Simulation summary

(01-1)-oriented Ge₂Te₃ surface [P1, no. 1] by r²SCAN+D4 -> E_surf 0.21 J/m^2